{"formula": "wurtzite Al0.67Sc0.33N(0001) film sandwiched between two Pt(111) electrodes under short-circuit boundary conditions", "case": "8 cation planes thick, ordered alloy with zigzag chains of the rarer cation, fcc Pt strained to fit the film, abrupt single-domain model, with 1/3 N added for each outermost cation at its top interface", "xc": "r2SCAN+rVV10", "remark": "not checked against measurements; such voltages were far off in lab checks, mostly with the wrong sign", "(φ_n^top − φ_n^bottom)/e at zero displacement field [V]": 0.25}
{"formula": "gaseous Sn(NMe2)2(OiPr)2", "xc": "PBE0-D3(BJ)", "d(Sn-N), centre to ligand [Å]": 1.999, "d(Sn-O), centre to ligand [Å]": 1.966, "IAO atomic charge at the Sn centre [e]": 1.61, "QTAIM charge on the central Sn [e]": 2.30}
{"formula": "Mo(N(CH3)2)4 adsorbed on Mo/N-terminated β-Mo2N(001)", "xc": "optB88-vdW//rev-vdW-DF2", "remark": "the same calculation in rev-vdW-DF2 missed its lab check on binding energies", "G_ads (harmonic), 10 Pa, 200 °C [eV]": -2.27, "G_ads (harmonic), 10 Pa, 300 °C [eV]": -1.89, "G_ads (harmonic), 10 Pa, 400 °C [eV]": -1.52}
{"formula": "gas-phase dissociative electron attachment e⁻ + tBuNHNH2 → (CH3)3CNNH2⁻ + H", "case": "parent molecule: tert-butylhydrazine", "xc": "CCSD(T)//ωB97X-D3(BJ)", "remark": "not checked against measurements", "thermochemical threshold E_th(0 K) [eV]": 3.28}
{"formula": "HfSiO4", "sg": "I41/amd", "case": "C on O's site", "xc": "DFT (r2SCAN)", "nearest-neighbor C-O distance (charge state +6) [Å]": 1.23, "off-centre displacement of the C atom at charge +6 [Å]": 1.97, "nearest-neighbor C-O distance (charge state +4) [Å]": 1.14, "off-centre displacement of the C atom at charge +4 [Å]": 1.00, "nearest-neighbor C-Si distance (charge state -2) [Å]": 1.69, "off-centre displacement of the C atom at charge -2 [Å]": 0.03}
{"formula": "bare Rh(111) surface", "case": "Si atom (bonded to 4 C) of intact adsorbed SiMe4, coverage 1.01 × 10¹⁴ cm⁻²", "xc": "PBEsol ΔSCF on r2SCAN+rVV10 geometries", "remark": "its lab check passed, but had no case like this; the hole is probably overscreened in this small cell", "BE(Si 2p3/2) relative to the Fermi edge with single-line experimental calibration [eV]": 99.78}
{"formula": "4H-SiC", "case": "point defect Ga_Si, substitutional site 2b, coordination number 4 with C ligands, mean bond length at the site 1.89 Å", "xc": "hybrid DFT (HSE06)", "remark": "may be too deep; the host's gap may be too narrow; not checked against measurements", "(−1/0) charge transition level above the VBM [eV]": 0.33, "(−1/0) charge transition level below the CBM [eV]": 2.81, "measured": "SiC (4H, P63mc): defect level above the valence band 0.3 eV (for Ga, acceptor), defect level above the valence band 267 meV (for Ga, acceptor, cubic site, photoluminescence)"}
{"formula": "SiN(C(CH3)(NCH3))(CH3) adsorbed on Si-terminated MnP-type RhSi(011) (axes b < a < c)", "xc": "optB88-vdW//rev-vdW-DF2", "remark": "the same calculation in rev-vdW-DF2 missed its lab check", "ΔE_form (ref. CH4(g), NH3(g), SiH4(g), H2(g)) [eV]": 1.88}
{"formula": "pristine Cu(111)", "case": "reaction HfCp(NMe2)3 → C11H22HfN3* + H* (by C-H scission; HfCp(NMe2)3 = (cyclopentadienyl)tris(dimethylamido)hafnium) at a full inhibitor layer of iodoethane (bound by EtI → C2H5* + I*; 2.7 per nm²), less one molecule per cell,, 1.48 nm² periodic slab, gas held at 10 Pa", "xc": "transition-state theory on r2SCAN+rVV10", "remark": "not checked against measurements; a product has no bond to the surface, and might desorb; with estimated vibrations", "log10(k_−1/s⁻¹) for the reverse step at 250 °C": 10.7}
{"formula": "amorphous gallium-zinc oxide (1:1 Ga:Zn)", "case": "O atom (bonded to 2 Ga and 1 Zn; 2.57 Å from the defect) at an O vacancy (charge 0; the missing O was bonded to 2 Ga and 2 Zn; nearest metals Zn at 1.7 Å, Ga at 1.8 Å, Ga at 1.8 Å, Zn at 2.6 Å and Zn at 3.1 Å)", "xc": "DFT (r2SCAN)", "remark": "not checked against measurements; a learned potential made the glass; with the core hole its sign may differ", "initial-state contribution to the O 1s binding energy shift from the average over O atoms in the defect-free film [eV]": -0.02, "initial-state O 1s core-level binding energy shift relative to the same atom in the defect-free structure [eV]": 0.04}
{"formula": "a shorted capacitor of tetragonal (P4mm) PbTiO3 (001) between Ir-ended IrAl(001) electrodes", "case": "17 cation planes thick, ending in PbO, CsCl-type IrAl strained to fit the film, abrupt single-domain model", "xc": "r2SCAN+rVV10", "remark": "not checked against measurements; the electrode is strained by up to 8.3%", "P_z(E = 0) of the mid-film structure [μC/cm²]": 92.1, "out-of-plane strain ε_zz in the middle of the film (vs. bulk at the same in-plane lattice constants) [%]": 0.2}
{"formula": "pristine Ru(0001)", "case": "reaction SiMe3Cl → SiMe3* + Cl* (SiMe3Cl = chlorotrimethylsilane), in-plane cell area 1.01 nm²", "xc": "r2SCAN+rVV10", "remark": "this method missed its lab check on barriers", "reaction barrier from the adsorbed state [eV]": 0.58, "saddle-point energy relative to the isolated reactants [eV]": -0.29}
{"formula": "Ir(111), with a quarter layer of O in fcc hollows (2×2)", "case": "etch step *Ir + *OH + HCl(g) → *Ir-Cl + H2O(g) (HCl turning OH into H2O; once the site has reacted with 1 HCl), 1.02 nm² slab cell", "xc": "rev-vdW-DF2//r2SCAN+rVV10", "remark": "not checked against measurements", "ΔE_r from isolated reactants to desorbed products [eV]": -0.86, "reaction energy ΔE = E(separated products) − E(separated reactants), best site found [eV]": -1.00, "reaction energy before product desorption, relative to the separated reactants [eV]": -1.77}
{"formula": "pristine TiN(100)", "case": "reaction Ru(dmbd)(CO)3 → Ru(CO)3* + dmbd* (Ru(dmbd)(CO)3 = tricarbonyl(2,3-dimethylbutadiene)ruthenium) at a full inhibitor layer of butanethiol (bound by BuSH → C4H9S* + ½ H2; 5.6 per nm²), less one molecule per cell,, 1.78 nm² periodic slab, gas held at 10 Pa", "xc": "transition-state theory on rev-vdW-DF2//r2SCAN+rVV10", "remark": "not checked against measurements; from a constrained structure, not a true saddle; its electronic state is in doubt; the final products' energy is unknown; the inhibitors move aside, over an unknown barrier; the reference layer relaxed to a lower form; with estimated vibrations", "log₁₀ of the net reaction rate per surface site (s⁻¹) at 150 °C, side reactions ignored": -59.4, "log₁₀ of the net reaction rate per surface site (s⁻¹) at 250 °C, side reactions ignored": -48.7, "log₁₀ of the net reaction rate per surface site (s⁻¹) at 350 °C, side reactions ignored": -41.4}
{"formula": "otherwise H-covered Si(001)-2×1", "case": "band of the Ge-C stretch of CH3 bonded to Ge (one mode per cell) at the reacting site after the step SiH3CH3(g) → SiH3* + CH3* (at neighbouring atoms of two dimers in one row (bare Ge and bare Ge)), 2.4 nm² cell", "xc": "DFT (PBEsol)", "remark": "the product may have lower forms", "harmonic wavenumber [1/cm]": 562}
{"formula": "Si–O cleavage by H3PO4 at Si(OH)2-O in the Si(OH)2O(SiH2O) ring (strained-SiO2 cluster model, aqueous)", "case": "3 additional explicit waters, etchant concentration 1 mol/L, associative mechanism, alternative to the lowest-energy path located", "xc": "LC-ωPBE-D3(BJ)/SMD//B3LYP-D4", "remark": "this method missed its lab check", "Gibbs free energy barrier at 25 °C (largest rise from the reactants or any preceding minimum) [kJ/mol]": 42.4}
{"formula": "the gas-phase reaction NbH(OEt)4 → Nb(OEt)3 + EtOH", "xc": "r2SCAN-D4//PBE0-D3(BJ)", "remark": "not checked against measurements", "ΔH(298 K) of reaction [kJ/mol]": 248.4}
{"formula": "SiOₓ (amorphous, x = 1.5, cell formula Si44O66)", "case": "reaction Si-O + HF → Si-F + H-O of one molecule with one Si-O bond, minimum from a search over such bonds", "xc": "r2SCAN+rVV10", "remark": "this method missed its lab check on reaction energies; the glass is a bond-switching model", "energy of reaction from the separated gas molecule and glass, negative when energetically favored [eV]": -0.70}
{"formula": "system of two uncharged Ta atoms in free space", "case": "lowest state found, E_int/V_nn, with V_nn the nuclear repulsion energy", "xc": "scalar-relativistic r2SCAN", "remark": "not checked against measurements; lacks spin-orbit coupling, which matters here", "Coulomb screening function at an internuclear distance of 1.8 Å": -1.24e-05, "Coulomb screening function at an internuclear distance of 2 Å": -8.99e-05}
{"formula": "LuSi", "sg": "Cmcm, no. 63", "xc": "DFT (PBEsol)", "remark": "not checked against measurements", "squared Drude plasma frequency (ħω_p)² along a [eV²]": 5.99, "bb component of the squared intraband plasma frequency, (ħω_p,bb)² [eV²]": 9.56, "squared Drude plasma frequency (ħω_p)² along c [eV²]": 36.8}
{"formula": "amorphous HfAl2O5", "case": "one H2O molecule, at one cell's bottleneck, centred 1.73 Å from the nearest atom of the undisturbed glass, closest contact H to O 1.30 Å, at the transition state", "xc": "r2SCAN+rVV10", "remark": "a learned potential made the glass; for the intact gas, which may also react with the glass", "highest harmonic frequency from the guest-only partial Hessian [1/cm]": 3740, "harmonic wavenumber ν̃ of the 2nd highest guest mode in a rigid glass matrix [1/cm]": 2200, "3rd highest harmonic eigenfrequency of the guest with the glass immobilised [1/cm]": 1590, "4th largest harmonic wavenumber of the guest species with the host immobilized [1/cm]": 1190, "5th largest harmonic wavenumber of the guest species with the host immobilized [1/cm]": 920, "6th largest harmonic wavenumber of the guest species with the host immobilized [1/cm]": 810}
{"formula": "gas-phase dissociation ZnH(OEt)⁺ → ZnH⁺ + OEt", "xc": "ωB97M-V//ωB97X-D3(BJ)", "remark": "not checked against measurements; a structure keeps a stray imaginary mode", "D(0 K) [eV]": 2.38}
{"formula": "amorphous indium gallium zinc oxide with an atomic ratio of In:Ga:Zn = 2:1:2", "case": "O atom (bonded to 3 In and 1 Ga; 3.28 Å from the defect) at an O vacancy holding two H (charge 0; as two H on metals; the missing O was bonded to 1 In, 1 Ga and 2 Zn; nearest metals Zn at 2.0 Å, Zn at 2.0 Å, Ga at 2.5 Å, In at 2.8 Å and Zn at 3.1 Å)", "xc": "HSE06 on r2SCAN geometries", "remark": "such values missed their lab check; a learned potential made the glass; includes a lasting rearrangement of the glass", "¹⁷O NMR quadrupolar coupling parameter C_Q [MHz]": 3.33}
{"formula": "Al3Sc", "sg": "Pm-3m, no. 221", "case": "Ti replacing Al at the coherent twin interface with (111) twin plane", "xc": "DFT (r2SCAN)", "Bader charge of Ti at the site nearest the fault plane [e]": 0.65, "shortest interatomic distance from Ti at the site adjacent to the fault plane (closest site) [Å]": 2.829, "Bader charge of Ti far from the fault [e]": 0.70, "nearest-neighbor distance of Ti far from the fault [Å]": 2.855, "relaxation volume Ω_rel in the bulk-like region distant from the fault [Å3]": 6.0}